Compound, Space group, System, Functional, Remark, Result
CuHo2KSe4, "Cmcm, No. 63", -, r2SCAN+rVV10, -, ionisation energy of a hydrogen-like donor 74.2 meV; effective donor Bohr radius aD 6.7 Å; static permittivity εs in the screened Coulomb potential of a point charge 14.6
Mn6Ga2C, Fm-3m, -, r²SCAN, -, shear modulus 66 GPa; elastic modulus (E) 164 GPa
(100) NaCl-type YP surface, -, -, r²SCAN, -, workfunction 4.0 eV
Fe2Cs4O5, "C2/c, No. 15", -, HSE, -, net magnetic moment μ 0.0 μB per atom
HgCs2IBr3, "P2_1/m, No. 11", -, HSEsol, -, calculated smallest direct gap 3.54 eV; calculated energy gap including spin-orbit interaction 3.34 eV; volumetric mass density 4.63 g cm⁻³; formation energy with respect to competing phases 4 meV per atom
Os2TaTi, "Fm-3m, No. 225", -, r2SCAN+rVV10, -, net magnetic moment μ 0.0 μB per atom
Y3TaO7, C2221, no spin, r²SCAN, -, shear modulus 87.1 GPa; elastic modulus (E) 218 GPa
Y3Fe2Ge7, C2/m, -, r²SCAN, another defect is cheaper, energy cost of the most favourable interchange of two atoms of different species 1.65 eV
(102) AlLiS2 surface, "I-42d, No. 122", -, r²SCAN, -, surface formation energy 0.8 J m⁻²
double perovskite TiMgLa2O6, -, -, HSE, -, calculated smallest direct gap 4.95 eV
(010) C4P2F12 surface, "P-1, No. 2", -, r2SCAN+rVV10, -, surface formation energy 0.1 J m⁻²
spinel Mg2GeO4, -, interstitial Co atom, "the study of a defect (r2SCAN, against HSE06's band edges)", -, "E_form (mid-gap Fermi level, growth conditions favoring the defect) 4.24 eV; interstitial formation energy at mid-gap (elemental reference) 4.24 eV"
ilmenite-type TiZnO3, -, -, NEVPT2, -, Ni²⁺ ³A_2 → ³T_2 transition energy 0.978 eV; d–d excitation energy to the ³T_1(F) state of nickel(II) 1.66 eV; Ni²⁺ ³A_2 → ³T_1(P) transition energy 3.27 eV
K2Cr2O7, C2/c, -, r²SCAN, -, calculated E_gap 3.0 eV
Ta16C8SbAs7, "P-6m2, No. 187", -, GGA-PBEsol, -, volumetric mass density 13.36 g cm⁻³; formation energy with respect to competing phases 30 meV per atom; N(EF) 0.35 per eV per atom
(110) CsCl-type AlIr surface, -, -, r²SCAN, -, workfunction 5.1 eV
(100) cubic Ti2C surface, -, -, "RPA, on RPBE's structures", -, adsorption energy of CO in the random phase approximation -3.72 eV
RhCuTe4, "P2/m, No. 10", -, r2SCAN+rVV10, -, heat of formation -0.3 eV per atom
(112) W3V3B8 surface, "Pmm2, No. 25", -, r²SCAN, -, surface formation energy 2.5 J m⁻²
(01-12) Ta2NiBa3O9 surface, "P-3m1, No. 164", -, r²SCAN, -, VBM depth below vacuum 5.2 eV
beta-Si3N4, -, interstitial O atom, "the study of a defect (r2SCAN, against HSE06's band edges)", -, "E_form (mid-gap Fermi level, growth conditions favoring the defect) 4.81 eV; interstitial formation energy at mid-gap (elemental reference) 0.95 eV"
Mo3Ni3C, Fd-3m, -, revTPSS, -, net magnetic moment μ 0.0 μB per atom
Ca4Ti4O11, P1, -, r2SCAN+U, -, volumetric mass density 3.87 g cm⁻³; formation energy with respect to competing phases 72 meV per atom
(012) CoTaSi surface, "Pnma, No. 62", spin-unpolarized, r²SCAN, -, workfunction 4.4 eV